Calculated properties

HSE06 on r2SCAN geometries predicts that an O atom (neighbours Zn at 1.89 Å (which has 4 O), In at 2.07 Å (3 O), In at 2.15 Å (5 O); 2.95 Å from the defect) at an O vacancy holding one H (charge 0; as H on metal; the missing O was bonded to 2 In, 1 Ga and 1 Zn; nearest metals Zn at 2.0 Å, Ga at 2.2 Å, In at 2.6 Å, In at 2.9 Å and Ga at 3.2 Å) in InGaZnO4 (amorphous, low density, 4.75 g/cm³) (remark: not checked against measurements; a learned potential made the glass; this form is never the stable one in HSE06) has a contact hyperfine parameter for O-17 of -67.0 MHz, a ¹⁷O hyperfine tensor eigenvalue closest to zero of -51.5 MHz, a principal ¹⁷O hyperfine coupling constant of intermediate magnitude of -51.9 MHz and a largest-magnitude ¹⁷O A-tensor principal component of -97.6 MHz.